r²SCAN gives NpIn3 (Pm-3m) a density of 9.68 g cm⁻³ and a ΔE vs. competing phases of -64 meV atom⁻¹. r2SCAN+rVV10 gives tetragonal ZnBe$_3$Te$_4$ (I-42m) a density of 5.25 g cm⁻³, a ΔE vs. competing phases of 9 meV atom⁻¹ and a crystal binding energy relative to isolated atoms of 3.38 eV atom⁻¹. r²SCAN predicts that orthorhombic YNiC$_2$ (Amm2) has a density of 5.88 g cm⁻³, a ΔE vs. competing phases of -66 meV atom⁻¹, a crystal binding energy relative to isolated atoms of 6.43 eV atom⁻¹ and an electronic DOS g(E$_F$) of 0.27 per eV per atom. r²SCAN predicts that tetragonal MgPt$_{15}$Si$_8$ (I-4m2) has a density of 14.09 g cm⁻³, a ΔE vs. competing phases of 57 meV atom⁻¹, a crystal binding energy relative to isolated atoms of 5.90 eV atom⁻¹ and an electronic DOS g(E$_F$) of 0.34 per eV per atom. PBEsol gives tetragonal SrCu$_4$Sn$_2$ (I4/mcm) a density of 7.61 g cm⁻³, a ΔE vs. competing phases of 25 meV atom⁻¹ and an electronic DOS g(E$_F$) of 0.31 per eV per atom. r2SCAN+rVV10 gives C6H6O8N4F4 (P21/c) a density of 2.05 g cm⁻³, a ΔE vs. competing phases of 453 meV atom⁻¹ and a crystal binding energy relative to isolated atoms of 4.48 eV atom⁻¹. r²SCAN gives C14 Laves phase ZrRu$_2$ a density of 9.93 g cm⁻³, a ΔE vs. competing phases of 80 meV atom⁻¹, a crystal binding energy relative to isolated atoms of 6.49 eV atom⁻¹ and an electronic DOS g(E$_F$) of 0.96 per eV per atom. HSE06 gives La17Sc6SbO36 (P1) a density of 5.63 g cm⁻³ and a ΔE vs. competing phases of 54 meV atom⁻¹. r²SCAN predicts that tetragonal Nb$_4$VSi$_3$ (I4/mcm) has a density of 6.81 g cm⁻³, a ΔE vs. competing phases of -17 meV atom⁻¹, a crystal binding energy relative to isolated atoms of 6.29 eV atom⁻¹ and an electronic DOS g(E$_F$) of 0.41 per eV per atom. r²SCAN predicts that NaPdH2 (P4/mmm) has a density of 5.06 g cm⁻³, a ΔE vs. competing phases of -10 meV atom⁻¹, a crystal binding energy relative to isolated atoms of 2.77 eV atom⁻¹ and an electronic DOS g(E$_F$) of 0.13 per eV per atom. r²SCAN predicts that orthorhombic Ti$_3$MoNi (Cmcm) has a density of 6.66 g cm⁻³, a ΔE vs. competing phases of 16 meV atom⁻¹, a crystal binding energy relative to isolated atoms of 5.07 eV atom⁻¹ and an electronic DOS g(E$_F$) of 0.82 per eV per atom. r²SCAN predicts that orthorhombic perovskite calcium zirconium sulfide has a density of 3.40 g cm⁻³, a ΔE vs. competing phases of 28 meV atom⁻¹ and a crystal binding energy relative to isolated atoms of 5.35 eV atom⁻¹. r²SCAN gives tetragonal Pd$_6$GaSe$_2$ (I4mm) a density of 9.37 g cm⁻³, a ΔE vs. competing phases of 35 meV atom⁻¹, a crystal binding energy relative to isolated atoms of 3.98 eV atom⁻¹ and an electronic DOS g(E$_F$) of 0.44 per eV per atom. r²SCAN gives NiIrF6 (R-3) a density of 6.30 g cm⁻³, a ΔE vs. competing phases of -61 meV atom⁻¹ and a crystal binding energy relative to isolated atoms of 4.03 eV atom⁻¹. r²SCAN gives cubic SmGa (Fm-3m) (no spin) a density of 6.63 g cm⁻³ and an electronic DOS g(E$_F$) of 1.874 per eV per atom. r2SCAN+rVV10 predicts that Ag8Cd4MnSn3Se12S4 (Cm) has a density of 5.56 g cm⁻³, a ΔE vs. competing phases of 52 meV atom⁻¹, a crystal binding energy relative to isolated atoms of 3.18 eV atom⁻¹ and an electronic DOS g(E$_F$) of 0.17 per eV per atom. r²SCAN gives monoclinic SrTi$_5$O$_{11}$ (P2$_1$/c) a density of 4.22 g cm⁻³, a ΔE vs. competing phases of 8 meV atom⁻¹ and a crystal binding energy relative to isolated atoms of 6.68 eV atom⁻¹. r²SCAN predicts that CdInGaO4 (Cmcm) has a density of 6.68 g cm⁻³, a ΔE vs. competing phases of 49 meV atom⁻¹ and a crystal binding energy relative to isolated atoms of 4.25 eV atom⁻¹. r²SCAN predicts that Fe4Rh3 (C2/m) has a density of 9.60 g cm⁻³, a ΔE vs. competing phases of 103 meV atom⁻¹, a crystal binding energy relative to isolated atoms of 5.12 eV atom⁻¹ and an electronic DOS g(E$_F$) of 0.59 per eV per atom. r²SCAN predicts that rhombohedral Y$_2$AsO (R-3m) has a density of 5.90 g cm⁻³, a ΔE vs. competing phases of 279 meV atom⁻¹, a crystal binding energy relative to isolated atoms of 5.73 eV atom⁻¹ and an electronic DOS g(E$_F$) of 0.36 per eV per atom. r²SCAN predicts that monoclinic Y$_2$NiSi (P2$_1$/m) has a density of 5.12 g cm⁻³, a ΔE vs. competing phases of 33 meV atom⁻¹, a crystal binding energy relative to isolated atoms of 5.06 eV atom⁻¹ and an electronic DOS g(E$_F$) of 0.34 per eV per atom. r²SCAN predicts that monoclinic YPt$_8$P$_2$ (C2/m) has a density of 15.94 g cm⁻³, a ΔE vs. competing phases of -18 meV atom⁻¹, a crystal binding energy relative to isolated atoms of 5.83 eV atom⁻¹ and an electronic DOS g(E$_F$) of 0.40 per eV per atom. r2SCAN+rVV10 predicts that LiB6C (Amm2) has a density of 2.35 g cm⁻³, a ΔE vs. competing phases of -37 meV atom⁻¹ and a crystal binding energy relative to isolated atoms of 6.15 eV atom⁻¹. r²SCAN predicts that monoclinic ZrNb$_3$Al$_2$C$_2$ (Cm) has a density of 6.15 g cm⁻³, a ΔE vs. competing phases of 10 meV atom⁻¹, a crystal binding energy relative to isolated atoms of 6.58 eV atom⁻¹ and an electronic DOS g(E$_F$) of 0.32 per eV per atom.